[PET-OMat-S (machine-learned potential)] SrPdGe3 (I4mm): heat of formation = -0.6 eV/atom
[PBEsol] Sc₃GaAl₂N₆ (P3̄m1): atomic volume = 10 Å^3/atom
[SG4] Pb₅SiC₂ (R3m): heat of formation = 1.0 eV/atom
[SG4] B1 PbTe, +1.2% axial strain in the [111] direction: strain energy = 0.558 meV/atom, uniaxial stress (tension positive) = 0.465 GPa
[r2SCAN0] BeCN₂ (I4̄2d): computed min. direct gap = 6.892 eV
[r2SCAN+rVV10] TaMoSSe₃ (P3m1): DOS within ~0.2 eV of EF = 0.408 states/eV per atom
[PBEsol] Mg₄LaGa₃ (P4/mmm): bulk modulus B = 54 GPa
[r²SCAN] ordered Zr₀.₅Ti₀.₅Cl₃ (Fm3̄m) (remark: not the ground state): DOS within ~0.4 eV of EF = 0.408 states/eV per atom, spin polarization near the Fermi level = 93.34 %, largest local magnetic moment (spin contribution) = 1.387 μ_B
[r²SCAN] MgAl2HfO6 (R3) (remark: without LO-TO splitting): highest Γ-point phonon frequency = 720 1/cm
[PBEsol on HSE06 bands + SOC] WSSe (R3m), external pressure of 4 GPa: electron mobility averaged over all directions at room temperature = 893.5 cm2/V·s, electron mobility perpendicular to the c axis at room temperature = 799.5 cm2/V·s, c-axis electron mobility μn (300 K) = 1081 cm2/V·s, p-type carrier mobility at room temperature (orientational average) = 640.5 cm2/V·s, basal-plane hole mobility at room temperature = 798.5 cm2/V·s, μh along c at room temperature = 324.3 cm2/V·s
[MACE-MPA-0 (machine-learned potential)] Ag2TlBSe4 (I-4): atomic volume = 25 Å^3/atom
[HSE06] Sc₂SbBi (P6₃/mmc), (0001) in-plane biaxial strain of +1.5%, no out-of-plane cell relaxation: lowest optical phonon frequency at Γ (imaginary shown as negative) = 55.29 1/cm
[r2SCAN+D3(BJ)] InGaS₂Se (Cmc2₁): atomic volume = 23 Å^3/atom
[PET-OMAD-S (machine-learned potential)] Cu₂HgGeTeSSe₂ (P1): bulk modulus B = 61 GPa
[HSE06] MgLaYAl (F-43m): heat of formation = -0.4 eV/atom
[PET-MAD-S 1.6+D3(BJ) (machine-learned potential)] BeZnGe₂N₄ (I4̄): C44 = 182.5 GPa, Poisson's ratio (Voigt–Reuss–Hill average) = 0.228, aggregate compressional wave velocity VP = 8.043 km/s, transverse elastic wave velocity in the polycrystal = 4.772 km/s, ΘD (elastic) = 727.4 K